{"formula": "Ca5B3O9F", "sg": "Cm", "xc": "r2SCAN+D3(BJ)", "mean electronic relative permittivity": 2.787, "long-wavelength refractive index (mean over directions)": 1.669}
{"formula": "AlCuBr4", "sg": "#82", "xc": "r2SCAN meta-GGA", "mean electronic relative permittivity": 3.306, "long-wavelength refractive index (mean over directions)": 1.818, "birefringence (extraordinary less ordinary index)": 0.044}
{"formula": "ordered GaP0.75As0.25", "sg": "#156", "case": "+0.5% biaxial strain in the (11-20) plane", "xc": "DFT (PBEsol)", "remark": "doubtful", "mean electronic relative permittivity": 11.01, "long-wavelength refractive index (mean over directions)": 3.318}
{"formula": "Al2S3", "sg": "#9", "xc": "r2SCAN meta-GGA", "mean electronic relative permittivity": 4.477, "long-wavelength refractive index (mean over directions)": 2.116}
{"formula": "ZnCu2SiS2Se2", "sg": "#42", "xc": "DFT (PBEsol)", "remark": "doubtful", "mean electronic relative permittivity": 8.872, "long-wavelength refractive index (mean over directions)": 2.978}
{"formula": "TlSeO3F", "sg": "P21/m", "xc": "r2SCAN+D3(BJ)-ATM", "mean electronic relative permittivity": 3.766, "long-wavelength refractive index (mean over directions)": 1.941}
{"formula": "SnCaSrO4", "sg": "#26", "xc": "r2SCAN meta-GGA", "mean electronic relative permittivity": 3.675, "long-wavelength refractive index (mean over directions)": 1.917}
{"formula": "Rb2PdH2", "sg": "I4/mmm", "xc": "DFT (PBEsol)", "remark": "doubtful", "mean electronic relative permittivity": 5.353, "long-wavelength refractive index (mean over directions)": 2.314}
{"formula": "Zr2HfSiC4", "sg": "#156", "case": "-0.75% biaxial strain in the (11-20) plane", "xc": "r2SCAN meta-GGA", "remark": "doubtful", "mean electronic relative permittivity": 12.48, "long-wavelength refractive index (mean over directions)": 3.533}
{"formula": "ordered Mg0.75Hg0.25S", "sg": "#65", "xc": "AK13", "remark": "doubtful", "mean electronic relative permittivity": 5.504, "long-wavelength refractive index (mean over directions)": 2.346}
{"formula": "MgV2S6", "sg": "C2/m", "case": "+3% biaxial strain in the (001) plane, other dimensions held", "xc": "DFT (PBEsol)", "remark": "doubtful", "mean electronic relative permittivity": 10.49, "long-wavelength refractive index (mean over directions)": 3.239}
{"formula": "Cu2BaGeS3Se", "sg": "#1", "xc": "DFT (PBEsol)", "remark": "doubtful", "mean electronic relative permittivity": 8.188, "long-wavelength refractive index (mean over directions)": 2.861}
{"formula": "ordered CuAl0.5Ga0.5S2", "sg": "#82", "xc": "DFT (PBEsol)", "remark": "doubtful", "mean electronic relative permittivity": 7.763, "long-wavelength refractive index (mean over directions)": 2.786}
{"formula": "ordered CdS0.2Se0.8", "sg": "#82", "xc": "DFT (PBEsol)", "remark": "doubtful", "mean electronic relative permittivity": 7.822, "mean lattice thermal conductivity at 300 K [W/(m K)]": 8.193, "lattice thermal conductivity across the c axis at 300 K [W/(m K)]": 8.247, "lattice thermal conductivity along the c axis at 300 K [W/(m K)]": 8.086, "mean lattice thermal conductivity at 300 K with a single isotope of each element [W/(m K)]": 8.418, "long-wavelength refractive index (mean over directions)": 2.797}
{"formula": "ordered CsLiMg0.5Zn0.5S2", "sg": "#21", "xc": "DFT (PBEsol)", "mean electronic relative permittivity": 4.367, "long-wavelength refractive index (mean over directions)": 2.090}
{"formula": "ordered K0.25Na0.75CN", "sg": "#6", "xc": "DFT (PBEsol)", "mean electronic relative permittivity": 1.671, "long-wavelength refractive index (mean over directions)": 1.293}
{"formula": "Zn3Ca2SSe4", "sg": "#160", "xc": "r2SCAN+D3(BJ)", "mean electronic relative permittivity": 5.163, "long-wavelength refractive index (mean over directions)": 2.272}
{"formula": "RhLiAg2H6", "sg": "#225", "xc": "r2SCAN+D3(BJ)-ATM", "mean electronic relative permittivity": 6.300, "long-wavelength refractive index (mean over directions)": 2.510, "birefringence (extraordinary less ordinary index)": 0.000}
{"formula": "Mg2Si2PSbAs2", "sg": "C2", "case": "+3% biaxial strain in the (001) plane, other dimensions held", "xc": "r2SCAN meta-GGA", "remark": "doubtful", "mean electronic relative permittivity": 9.494, "long-wavelength refractive index (mean over directions)": 3.081}
{"formula": "Cd2CaK2Te4", "sg": "#12", "xc": "DFT (PBEsol)", "remark": "doubtful", "mean electronic relative permittivity": 6.360, "long-wavelength refractive index (mean over directions)": 2.522}
{"formula": "Na2MgGeTe4", "sg": "I-4", "xc": "DFT (PBEsol)", "remark": "doubtful", "mean electronic relative permittivity": 6.865, "long-wavelength refractive index (mean over directions)": 2.620}
{"formula": "Cd3Mg3Se2Te4", "sg": "#156", "case": "-1% biaxial strain in the (0001) plane", "xc": "DFT (PBEsol)", "remark": "doubtful", "mean electronic relative permittivity": 6.774, "long-wavelength refractive index (mean over directions)": 2.603}
{"formula": "ordered Mg0.4Zn0.4Cd0.2O", "sg": "#8", "xc": "r2SCAN+D3(BJ)-ATM", "mean electronic relative permittivity": 3.872, "long-wavelength refractive index (mean over directions)": 1.968}
{"formula": "Ba2Ta2O7", "sg": "Cmcm", "case": "at 20 GPa", "xc": "EV93", "mean electronic relative permittivity": 4.774, "long-wavelength refractive index (mean over directions)": 2.185}
{"formula": "SnHfO4", "sg": "#65", "xc": "r2SCAN meta-GGA", "mean electronic relative permittivity": 4.177, "long-wavelength refractive index (mean over directions)": 2.044}
{"formula": "NaK2N9", "sg": "#12", "xc": "r2SCAN meta-GGA", "mean electronic relative permittivity": 2.198, "long-wavelength refractive index (mean over directions)": 1.482}
{"formula": "K2TeSOF4", "sg": "Cm", "case": "on the lattice of Rb2TeSOF4", "xc": "r2SCAN+D4", "mean electronic relative permittivity": 2.381, "long-wavelength refractive index (mean over directions)": 1.543}
{"formula": "ZrKPO5", "sg": "#15", "xc": "r2SCAN+D3(BJ)", "mean electronic relative permittivity": 3.230, "long-wavelength refractive index (mean over directions)": 1.797}
{"formula": "AlNaPH", "sg": "#186", "case": "at 5 GPa", "xc": "AM05", "mean electronic relative permittivity": 6.091, "long-wavelength refractive index (mean over directions)": 2.468, "birefringence (extraordinary less ordinary index)": -0.387}
{"formula": "TlMgCsF4", "sg": "#107", "xc": "AK13", "mean electronic relative permittivity": 2.419, "long-wavelength refractive index (mean over directions)": 1.555, "birefringence (extraordinary less ordinary index)": -0.044}
{"formula": "Au2InAsTe4", "sg": "#1", "xc": "r2SCAN meta-GGA", "remark": "doubtful", "mean electronic relative permittivity": 11.81, "long-wavelength refractive index (mean over directions)": 3.436}
{"formula": "Cs2RbKCl4", "sg": "P2/m", "xc": "r2SCAN meta-GGA", "mean electronic relative permittivity": 2.301, "long-wavelength refractive index (mean over directions)": 1.517}